amorphous InGaZnO$_{4}$ (a-InGaZnO$_{4}$), Zn atom (neighbours O at 1.97, 1.99, 2.02, 2.23 and 2.33 Å; nearest metal Zn at 2.78 Å; 3.89 Å from the defect) at interstitial H (charge +1; as a hydroxyl; nearest metals Ga at 2.3 Å, Ga at 2.4 Å, Zn at 2.6 Å, Zn at 2.6 Å and Ga at 2.9 Å) by LAK on r2SCAN geometries (remark: such values missed their lab check; a learned potential made the glass) -> C_Q (e²qQ/h) of ⁶⁷Zn 18.2 MHz, quadrupole asymmetry parameter η 0.04
bare W(110), N atom (in C5H16NSi2; bonded to H and 2 Si, and to W of the surface) of reacted SiMe3(NHSiMe3) (split into C5H16NSi2 (on W) and CH3 (on W)), coverage 0.88 per nm² by r2SCAN on r2SCAN+rVV10 geometries (remark: other products may be lower) -> Bader atomic charge q(N) in the electronic ground state -1.90 e, final-state Bader charge of N, including the core-hole charge -1.59 e, gain in QTAIM electron population of the adsorbate due to the core hole (exaggerates the charge transfer) 0.60
reaction Ru(CH2CHCHCH2)(PhEt)* → Ru(cyclo[C(CHCH3)CHCHCHCHCH])(CH2CHCHCH2)* + H* on Ru(0001) precovered with 10.1 H per nm², 1.59 nm² cell, PhEt: ethylbenzene by optB88-vdW//rev-vdW-DF2 (remark: the same calculation in rev-vdW-DF2 missed its lab check on clean surfaces' barriers; the search may have missed a lower arrangement of the layer) -> E$_{a}$ from the adsorbed reactant 0.56 eV, apparent activation barrier, referenced to the gas-phase reactant -2.19 eV, TS energy shift, covered minus clean surface, gas-referenced 0.55 eV
a free-standing (110) film of 8 cation layers cut from tetragonal (P42/nmc) HfO2, indexed on a 3.6 × 3.6 × 5.2 Å cell, with 2 H2O taken up on each face per 26 Å² cell by one-shot HSE06 on r2SCAN+rVV10 orbitals and geometries (remark: not checked against measurements; it may have no barrier to the lower form; sensitive to the arrangement of H; only metastable) -> ΔIP vs. bare film (bulk VBM reference, mean of both surfaces) -2.26 eV